DFT results

With HSE06 on r2SCAN geometries, we obtain for an In atom (bonded to 5 O; 2.57 Å from the defect) at an O vacancy holding two H (charge 0; as two H on metals; the missing O was bonded to 3 In; nearest metals In at 1.8 Å, In at 2.2 Å, In at 2.3 Å, In at 3.1 Å and In at 3.3 Å) in amorphous In-Zn-O with In:Zn = 5:1 (remark: such values missed their lab check, which had only other elements; a learned potential made the glass; includes a lasting rearrangement of the glass) a C_Q(¹¹⁵In) of -158 MHz.
Calculations on an In atom (bonded to 5 O at 2.08 to 2.19 Å) in amorphous In-Zn oxide (In:Zn = 2:1) (defect-free, quenched sample 8) with r2SCAN with semicore states (remark: such values missed their lab check, which had only other elements; a learned potential made the glass) yield a C_Q(¹¹⁵In) of -178 MHz.